First-principles data

RPBE//r2SCAN+rVV10 run on silicon (100) surface in the 2×1 reconstruction with one hydrogen atom at each end of every dimer, etch step (*Si)2SiH2 → the surface without it + SiH2(g) (SiH2 leaving; once the site has reacted with 1 H2), 1.18 nm² surface cell (remark: r2SCAN+rVV10 missed its lab check on desorption) finished: reaction energy (to the separated products) = 3.87 eV